{"compound": "F2 P2 Zn3", "space_group": "P2", "method": "r²SCAN+rVV10", "V/N [Å³ per atom]": 16.0}